First-principles data

## Nb₃VS₁₂ in P1, No. 1
vdW-DF2 results
remark: doubtful: it includes the strain energy of another functional's geometry
E_mix (ref. NbS₃ and VS₃, both P1̄): -2.291 meV/atom